Task: estimate the r2SCAN+rVV10 result for UBiSb in P4/nmm, no. 129.
Answer: average atomic basin volume of uranium from Bader analysis 23.5 Å^3, average atomic basin volume of bismuth from Bader analysis 29.4 Å^3 and average atomic basin volume of antimony from Bader analysis 34.6 Å^3

Task: estimate the r2SCAN+rVV10 shifted to the HSE06 gap result for Na₄HfTe₄ in I-42m, no. 121.
Answer: direct absorption onset at α = 1 μm⁻¹ 3.15 eV, calculated optical absorption onset relative to E_g 0.27 eV, direct absorption onset at α = 10 μm⁻¹ 3.37 eV, 589 nm absorption coefficient due to k-conserving transitions 0.00 per μm and photovoltaic efficiency limit of a 0.5 μm film from direct optical transitions 2.9 %

Q: What does DFT (r2SCAN) give for KLi₄NbO₅ in P-1, no. 2?
A: The elastic constant C24 is -15.1 GPa, the elastic constant C25 is 3.0 GPa, the elastic constant C26 is -0.5 GPa, the elastic constant C34 is -4.4 GPa, the elastic constant C35 is 2.7 GPa and the elastic constant C36 is -5.8 GPa.

Q: What does DFT (r2SCAN) give for Ba₆PdCu in P-31c, no. 163?
A: The G is 6.5 GPa, the E-modulus is 16.5 GPa, the Poisson's ratio σ is 0.27, the crystal density is 3.98 g/cm^3, the B is 12.2 GPa and the universal elastic anisotropy index is 0.33.

Q: What does DFT (r2SCAN) give for B-type Ho₂Si₂O₇?
A: The VB1–VB2 splitting is 0.07 eV.

Q: What does r2SCAN+rVV10 give for SrEuMnSe3 in Cmcm?
A: The E above hull is 67 meV per atom, the cohesion energy is 4.48 eV atom⁻¹ and the crystal density is 5.42 g/cm^3.

Q: What does DFT (r2SCAN) give for Rh₃Pd₂Ga₃ in Immm, no. 71?
A: The interband part of Im ε(ω) at a photon energy of 3 eV is 11 and the interband part of Im ε(ω) at a photon energy of 5 eV is 5.8.

Task: estimate the r2SCAN+rVV10 result for Sn4SeS3 in Pmn21.
Answer: mean atoms-in-molecules (AIM) charge on Sn 1.00 e, mean atoms-in-molecules (AIM) charge on Se -0.91 e and mean atoms-in-molecules (AIM) charge on S -1.03 e